First-principles data

Within r2SCAN, a (100) slab of Mn-Fe-Ni compound MnFe2Ni3 in C2/m (d_slab = 3.7 Å) is found to have a magnetic moment of 2.11 μB per atom.